Simulation summary

## a-InGaZnO<sub>4</sub> obtained at a quenching rate of 3 K ps⁻¹, O atom (bonded to 2 In, 1 Ga and 1 Zn at 2.01 to 2.26 Å), pristine, quenched model 3
r2SCAN results
remark: such values missed their lab check; a learned potential made the glass
NQCC C_Q for ¹⁷O: -2.22 MHz
electric field gradient asymmetry parameter: 0.09